Simulation summary

Fe on Ga's site next to Sc on Ga's site in wurtzite GaN (P63mc) (charge 0, spin 5/2, about C1 symmetry, nucleus: Sc with 4 N at 2.05 to 2.07 Å, part of the defect, 3.21 Å from the atom with the most spin) was studied in HSE06 (remark: transition-metal guests' couplings missed their lab check), where its isotropic ⁴⁵Sc hyperfine coupling a equals 3.81 MHz and its axial ⁴⁵Sc hyperfine coupling b (A∥ = a + 2b) equals -0.52 MHz.
A Sc atom occupying a Hf lattice site in polar orthorhombic HfO2 (Pca21, orthorhombic) (charge +1, spin 1, about C1 symmetry, nucleus: Sc with 7 O at 2.08 to 2.28 Å, part of the defect, 2.15 Å from the atom with the most spin) was studied in r2SCAN on HSE06 geometries (remark: transition-metal guests' couplings missed their lab check; a lower, rearranged state exists; the electron may be partly the host's own), where its isotropic ⁴⁵Sc hyperfine coupling a equals -13.3 MHz and its axial ⁴⁵Sc hyperfine coupling b (A∥ = a + 2b) equals 0.34 MHz.
Within PBEsol on HSE06 geometries, Sc on Hf's site in HfSiO4 (I41/amd) (charge +1, spin 1, about C1 symmetry, nucleus: Sc with 8 O at 2.05 to 2.77 Å, part of the defect, 2.29 Å from the atom with the most spin) (remark: transition-metal guests' couplings missed their lab check; a lower, rearranged state exists) is found to have an isotropic ⁴⁵Sc hyperfine coupling a of -4.11 MHz and an axial ⁴⁵Sc hyperfine coupling b (A∥ = a + 2b) of -0.19 MHz.
A complex of a vanadium atom occupying a Si lattice site and a Sc atom occupying a Si lattice site in 4H-SiC (P63mc, hexagonal) (4H polytype, charge +1, spin 1/2, on the quasi-cubic site of Si and the quasi-cubic site of Si, about C1 symmetry, nucleus: Sc with 5 C at 2.08 to 2.94 Å, part of the defect, 2.17 Å from the atom with the most spin) was studied in r2SCAN on HSE06 geometries (remark: transition-metal guests' couplings missed their lab check), where its isotropic ⁴⁵Sc hyperfine coupling a equals 73.1 MHz and its axial ⁴⁵Sc hyperfine coupling b (A∥ = a + 2b) equals 27.8 MHz.
Within r2SCAN on HSE06 geometries, a complex of a N self-interstitial and a Sc atom occupying an Al lattice site in aluminum nitride (AlN) (charge +1, spin 1, about Cs symmetry, nucleus: Sc with 6 N at 2.02 to 2.55 Å, part of the defect, 2.14 Å from the atom with the most spin) (remark: transition-metal guests' couplings missed their lab check) is found to have an isotropic ⁴⁵Sc hyperfine coupling a of 0.51 MHz and an axial ⁴⁵Sc hyperfine coupling b (A∥ = a + 2b) of 2.70 MHz.
A complex of an Y atom occupying a Zr lattice site and a Sc atom occupying a Hf lattice site in hafnium zirconium oxide (HfZrO4) (Pc, monoclinic) (polar orthorhombic phase, Hf and Zr in alternate (001) planes, charge -1, spin 1/2, about C1 symmetry, nucleus: Sc with 7 O at 2.11 to 2.33 Å, part of the defect, 2.12 Å from the atom with the most spin) was studied in DD-PBE0 on HSE06 geometries (remark: transition-metal guests' couplings missed their lab check; this charge is never the stable one), where its isotropic ⁴⁵Sc hyperfine coupling a equals -14.4 MHz and its axial ⁴⁵Sc hyperfine coupling b (A∥ = a + 2b) equals 0.24 MHz.